Task: estimate the PBE+rVV10L result for an orthorhombic nickel germanide(010) slab in Pnma, No. 62 (slab thickness = 3.5 Å) (remark: doubtful: it includes the strain energy of another functional's geometry).
Answer: specific surface energy 1.44 J/m2

Task: estimate the r²SCAN result for an In5NP3As(010) slab in Imm2, No. 44 (slab thickness = 8.2 Å).
Answer: CBM depth below vacuum 4.52 eV

Q: What does LDA give for a neutral tantalum monovacancy in scandium tantalate in Pc, No. 7 (24-atom supercell)?
A: The calculated maximum bandgap in the neighbourhood of the Fermi energy is 2.555 eV and the calculated occupied-unoccupied gap is 0.437 eV.

Task: estimate the PBEsol result for Au substituting for Pt (site 2 of 8) in Pt2GeSi in Pm (1 in 16).
Answer: a 5.722 Å, unit-cell parameter b 3.643 Å, lattice parameter c 12.03 Å, ⟨d⟩ from the doped site to its 10 NNs 2.731 Å and ΔV/V (per-atom volumes) 0.796 %

In experiments on NiSi (Pnma), the work function is 4.82 eV.
Q: What does r2SCAN+rVV10 give for a nickel monosilicide(100) slab in Pmmn, No. 59 (slab thickness = 8.8 Å)?
A: The vacuum work function is 4.93 eV.

Q: What does HSE06 give for a PbGeSSe(100) slab in Pmn2_1, No. 31 (slab thickness = 8.0 Å)?
A: The calculated direct band gap is 1.417 eV.

Q: What does LDA give for a CrMoSi2(001) slab in P2_1, No. 4 (slab thickness = 4.7 Å) (remark: doubtful: it includes the strain energy of another functional's geometry)?
A: The specific surface energy is 2.53 J/m2.

Task: estimate the PET-MAD-S 1.6+D3(BJ) (machine-learned potential) result for the (110) surface of zinc-blende GaSb in F-43m (4.4 Å film).
Answer: specific surface energy 0.59 J/m2

Q: What does optB88-vdW give for a MoGeSi(001) slab in Cmcm, No. 63 (slab thickness = 7.0 Å) (remark: doubtful: it includes the strain energy of another functional's geometry)?
A: The specific surface energy is 1.93 J/m2.

Experimentally, ZrO2 (phase not stated) has an electron affinity of 2.5 eV.
Q: What does HSE06@PBE give for the (001) facet of baddeleyite (zirconia) (slab thickness = 7.8 Å)?
A: The CBM depth below vacuum is 2.57 eV.

Task: estimate the PBEsol result for a zirconium carbosulfide MAX phase(11-20) slab in P6_3/mmc, No. 194 (slab thickness = 6.8 Å).
Answer: average nearest-neighbor distance ⟨dNN⟩ 2.306 Å, z_max − z_min of the slab's atomic positions 5.454 Å and shortest interatomic contact 2.203 Å

Task: estimate the r²SCAN result for a neutral Hf-on-Zr antisite in Hf3ZrO8 in I-42m (48-atom cell, from the pure elements) (remark: doubtful).
Answer: defect formation energy -0.10 eV

Q: What does PBEsol give for a free-standing 2D crystal of BC15 (far configuration) (remark: doubtful: the k-mesh, or the interpolation on it, may be too coarse)?
A: The pair interaction energy E_int (negative values indicate attraction) is -0.123 eV.

Q: What does PBEsol+D3 give for magnesium-site lanthanum in ZnCd2MgO4 in P3m1, No. 156 (site fraction 1/4) (remark: doubtful: it includes the strain energy of another functional's geometry)?
A: The substitution energy is -1.38 eV.

In experiments on Ta2O5 (phase not stated), the electron affinity is 3.2 eV.
Q: What does PBEsol give for a tantalum pentoxide(010) slab in Pmmn, No. 59 (slab thickness = 19.5 Å)?
A: The CBM depth below vacuum is 4.75 eV.

Experimentally, Ni (Fm-3m) has a work function of 5.04 eV.
Q: What does PBE give for a nickel(311) slab (slab thickness = 9.4 Å)?
A: The vacuum work function is 4.69 eV.

Q: What does PBE give for a free-standing 2D crystal of SnTaSe2S2?
A: The N(E) within ~0.4 eV of EF is 0.326 states/eV per atom.

Q: What does PBE give for a neutral oxygen monovacancy (3-fold site) in a sheet of palladium selenite (20-atom supercell)?
A: The calculated maximum bandgap in the neighbourhood of the Fermi energy is 1.286 eV and the calculated occupied-unoccupied gap is 0.874 eV.

Q: What does PBEsol give for LaCu2Si2 in I4/mmm?
A: The V/N is 16.7 Å³ per atom.

Task: estimate the r²SCAN result for GaBP2 in R3m, No. 160.
Answer: calculated maximum bandgap in the neighbourhood of the Fermi energy 0.664 eV and calculated occupied-unoccupied gap 0.664 eV

Task: estimate the PBE result for a neutral O interstitial in Ta in Im-3m (32-atom cell).
Answer: largest host-atom relaxation distance 0.366 Å

Task: estimate the PET-MAD-S 1.6 (machine-learned potential) result for InAl3Sc6N10 in Pm, No. 6.
Answer: V/N 10.5 Å³ per atom

Task: estimate the PBEsol result for neutral copper in an interstitial position in rocksalt rubidium hydride in Fm-3m, No. 225 (32-atom supercell).
Answer: largest host-atom relaxation distance 0.878 Å

Task: estimate the PBEsol result for BeCd2 in C2/c.
Answer: average distance d_avg from Be to the 12 nearest atoms 2.922 Å and average distance d_avg from Cd to the 12 nearest atoms 2.975 Å

Q: What does PET-OMat-S (machine-learned potential) give for Si2CGe in Cm, No. 8?
A: The V/N is 15.2 Å³ per atom.

Q: What does vdW-DF-cx give for nitrogen-site carbon (site 1 of 2) in beta-silicon nitride in P6_3/m, No. 176 (site fraction 1/16) (remark: doubtful)?
A: The net spin magnetization integrated over the cell is 1 Bohr magnetons.

Q: What does r²SCAN give for ZrTaN in P31m, No. 157?
A: The ΔHf is -1.23 eV per atom.

Q: What does PBEsol give for a CrB-type YGe(110) slab (slab thickness = 12.0 Å)?
A: The vacuum work function is 2.48 eV.

Task: estimate the PBE+D3(BJ) result for a neutral selenium monovacancy (site 3 of 4) in WSSe in Pm, No. 6 (relative to the pure elements, supercell of 24 atoms).
Answer: defect formation energy 3.03 eV

Q: What does PBE give for a neutral platinum monovacancy in C15 Pt2Ca (24-atom supercell)?
A: The N(E) within ~0.4 eV of EF is 0.591 states/eV per atom.

Q: What does PBEsol give for VTi2HfO8 in P-1, No. 2?
A: The average distance d_avg from Hf to the 6 nearest atoms is 2.057 Å.

Task: estimate the r2SCAN+rVV10 result for a Co2PdPt(110) slab in Pmmm, No. 47 (slab thickness = 8.7 Å).
Answer: vacuum work function 5.00 eV